Computed values

Compound & System & Functional & Remark & Energy of the 0/-2 transition level relative to the valence-band edge of Si$_{0.25}$Ge$_{0.75}$ [eV] \\
\hline
Si vacancy near the interface between SiO$_2$ and relaxed Si$_{0.25}$Ge$_{0.75}$(001) & a-SiO$_2$ side, 0.2 Å from interface 1, local coordination 2 O + 2 Si & TASK & one site in one model; the defect moves or rebonds away from this site; includes a wider rearrangement of the stack; not converged with the cell's size; the same calculation in HSE06 missed its lab check & 0.81 \\